{"formula": "monoclinic HfO2", "sg": "P21/c", "case": "Ta on Hf's site next to Y on Hf's site, charge -1, spin 1/2, about C1 symmetry, nucleus: O with 1 Hf at 2.00 Å, 1 Ta at 2.02 Å and 1 Y at 2.28 Å, 2.02 Å from the atom with the most spin", "xc": "PBEsol on HSE06 geometries", "isotropic ¹⁷O hyperfine constant A_iso [MHz]": 4.91, "A_dip(¹⁷O) (A∥ = A_iso + 2A_dip) [MHz]": -2.92, "¹⁷O CQ [MHz]": -1.65, "local spin population from Voronoi analysis [electrons]": 0.038}
{"formula": "alpha-Al2O3", "sg": "R-3c", "case": "Hf on Al's site next to interstitial O, charge 0, spin 1/2, about C1 symmetry, nucleus: O with 3 Al at 1.79 to 1.99 Å and 1 Hf at 2.00 Å, 3.77 Å from the atom with the most spin", "xc": "DD-PBE0 on HSE06 geometries", "remark": "this charge is never the stable one", "isotropic ¹⁷O hyperfine constant A_iso [MHz]": -10.1, "A_dip(¹⁷O) (A∥ = A_iso + 2A_dip) [MHz]": -5.77, "¹⁷O CQ [MHz]": 2.66, "local spin population from Voronoi analysis [electrons]": 0.029}
{"formula": "α-quartz SiO2", "sg": "P3221", "case": "Mg on Si's site next to interstitial K, charge 0, spin 1/2, about C1 symmetry, nucleus: O with 2 Si at 1.62 Å, 2.54 Å from the atom with the most spin", "xc": "r2SCAN on HSE06 geometries", "remark": "HSE06, which gave the structure, may spread the hole too far; in a test radical the isotropic part was over 25% off the all-electron value", "isotropic ¹⁷O hyperfine constant A_iso [MHz]": -9.69, "A_dip(¹⁷O) (A∥ = A_iso + 2A_dip) [MHz]": -9.32}
{"formula": "m-ZrO2", "case": "silicon substitutional on zirconium next to a nitrogen substitutional on oxygen, charge 0, spin 1/2, on the O site with 4 Zr at a mean 2.21 Å, about C1 symmetry, nucleus: O with 3 Zr at 2.04 to 2.12 Å, 2.64 Å from the atom with the most spin", "xc": "r2SCAN on HSE06 geometries", "remark": "this charge is never the stable one; in a test radical the isotropic part was over 25% off the all-electron value", "isotropic ¹⁷O hyperfine constant A_iso [MHz]": -3.85, "A_dip(¹⁷O) (A∥ = A_iso + 2A_dip) [MHz]": -2.20}
{"formula": "beta-Ga2O3", "case": "zinc substitutional on gallium next to a titanium substitutional on gallium, charge +1, spin 1/2, on the Ga site with 4 O at a mean 1.84 Å and the Ga site with 6 O at a mean 2.00 Å, about C1 symmetry, nucleus: O with 2 Ga at 1.91 to 2.04 Å and 1 Zn at 1.99 Å, with the most spin", "xc": "HSE06 hybrid DFT", "isotropic ¹⁷O hyperfine constant A_iso [MHz]": -68.1, "A_dip(¹⁷O) (A∥ = A_iso + 2A_dip) [MHz]": -113, "¹⁷O CQ [MHz]": -9.91, "ηQ": 0.30, "local spin population from Voronoi analysis [electrons]": 0.727, "s-projected spin magnetization within the atom's PAW sphere [electrons]": 0.014}
{"formula": "hexagonal La2O3", "sg": "P-3m1", "case": "Mn on La's site, charge 0, spin 2, about C1 symmetry, nucleus: O with 1 Mn at 1.89 Å and 3 La at 2.41 to 2.53 Å, 1.89 Å from the atom with the most spin, mean of 2 alike", "xc": "HSE06 hybrid DFT", "isotropic ¹⁷O hyperfine constant A_iso [MHz]": -0.31, "A_dip(¹⁷O) (A∥ = A_iso + 2A_dip) [MHz]": 2.44, "¹⁷O CQ [MHz]": -2.87, "ηQ": 0.49, "local spin population from Voronoi analysis [electrons]": 0.035, "Np↑ − Np↓ in the atom's PAW sphere [electrons]": 0.011}
{"formula": "rutile (TiO2)", "case": "fluorine substitutional on oxygen next to an aluminum substitutional on titanium, charge +1, spin 1/2, about C1 symmetry, nucleus: O with 3 Ti at 1.93 to 1.98 Å, 2.74 Å from the atom with the most spin, mean of 2 alike", "xc": "r2SCAN on HSE06 geometries", "remark": "in a test radical the isotropic part was over 25% off the all-electron value", "isotropic ¹⁷O hyperfine constant A_iso [MHz]": -4.17, "A_dip(¹⁷O) (A∥ = A_iso + 2A_dip) [MHz]": -4.32}
{"formula": "Hf1 O4 Zr1", "sg": "Pc, monoclinic", "case": "rhodium substitutional on hafnium, polar orthorhombic phase, Hf and Zr in alternate (001) planes, charge 0, spin 1/2, about C1 symmetry, nucleus: O with 1 Hf at 2.02 Å and 2 Zr at 2.02 to 2.13 Å, 2.81 Å from the atom with the most spin", "xc": "PBEsol on HSE06 geometries", "isotropic ¹⁷O hyperfine constant A_iso [MHz]": -6.41, "A_dip(¹⁷O) (A∥ = A_iso + 2A_dip) [MHz]": -2.90, "local spin population from Voronoi analysis [electrons]": 0.020}
{"formula": "rutile GeO2", "sg": "P42/mnm", "case": "Fe on Ge's site, charge +1, spin 3/2, about D2h symmetry, nucleus: O with 3 Ge at 1.88 to 1.91 Å, 3.92 Å from the atom with the most spin, mean of 8 alike", "xc": "PBEsol on HSE06 geometries", "remark": "not a gapped ground state in this method", "isotropic ¹⁷O hyperfine constant A_iso [MHz]": -0.26, "A_dip(¹⁷O) (A∥ = A_iso + 2A_dip) [MHz]": -0.59, "¹⁷O CQ [MHz]": 7.67, "local spin population from Voronoi analysis [electrons]": 0.009}
{"formula": "tetragonal SrTiO3", "sg": "I4/mcm", "case": "Ru on Ti's site, charge +2, spin 1, about C1 symmetry, nucleus: O with 1 Ti at 1.96 Å, 1 Ru at 1.97 Å and 2 Sr at 2.72 to 2.76 Å, 1.97 Å from the atom with the most spin", "xc": "PBEsol on HSE06 geometries", "remark": "some of the distortion may be the host's own", "isotropic ¹⁷O hyperfine constant A_iso [MHz]": 0.35, "A_dip(¹⁷O) (A∥ = A_iso + 2A_dip) [MHz]": 3.31, "¹⁷O CQ [MHz]": -3.67, "local spin population from Voronoi analysis [electrons]": 0.092}
{"formula": "zircon-type HfSiO4", "case": "yttrium substitutional on hafnium next to a phosphorus substitutional on silicon, charge +1, spin 1/2, about Cs symmetry, nucleus: O with 1 Si at 1.69 Å, 1 Hf at 2.25 Å and 1 Y at 2.48 Å, with the most spin", "xc": "PBEsol on HSE06 geometries", "isotropic ¹⁷O hyperfine constant A_iso [MHz]": -12.4, "A_dip(¹⁷O) (A∥ = A_iso + 2A_dip) [MHz]": -47.9, "¹⁷O CQ [MHz]": -3.67, "local spin population from Voronoi analysis [electrons]": 0.326}
{"formula": "MgO", "sg": "Fm-3m", "case": "Ga on Mg's site next to Sc on Mg's site, charge -1, spin 1/2, about C2v symmetry, nucleus: O with 5 Mg at 2.04 to 2.15 Å and 1 Ga at 2.19 Å, 4.54 Å from the atom with the most spin, mean of 2 alike", "xc": "DD-PBE0 on HSE06 geometries", "isotropic ¹⁷O hyperfine constant A_iso [MHz]": 11.4, "A_dip(¹⁷O) (A∥ = A_iso + 2A_dip) [MHz]": 1.05, "¹⁷O CQ [MHz]": -0.64, "local spin population from Voronoi analysis [electrons]": -0.007}